First-principles data

[RPBE on r²SCAN geometries] CoSi2 (Fm-3m), iron diffusion via vacancies, substituting for Co, as a complex with a vacant Co site (remark: not checked against measurements): solute–vacancy binding enthalpy at 0 K (positive when the pair is bound) = 0.07 eV
[PBEsol on r²SCAN geometries] TaC (Fm-3m), bismuth diffusion via vacancies, substituting for C, as a complex with a vacant C site (remark: not checked against measurements; may not be converged with the cell's size): solute–vacancy binding enthalpy at 0 K (positive when the pair is bound) = 0.47 eV
[r2SCAN] IrSi (Pnma), Co migration by the vacancy mechanism, on Si's site, paired with a vacancy of Si, axes b < a < c (remark: not checked against measurements): solute–vacancy binding enthalpy at 0 K (positive when the pair is bound) = 0.31 eV
[r2SCAN] Nb4N3 (I4/mmm), In migration by the vacancy mechanism, on Nb's site, paired with a vacancy of Nb (remark: not checked against measurements; the host rearranges differently round the pair and the lone vacancy): solute–vacancy binding enthalpy at 0 K (positive when the pair is bound) = 0.58 eV